Na₂Cr₂O₇ [C2/m]
functional: hybrid DFT (HSE06)
computed minimum direct band gap: 4.01 eV

Dy2MgO2Cl4 [R-3m]
functional: hybrid DFT (HSE06)
remark: 4f levels left out
computed minimum direct band gap: 6.35 eV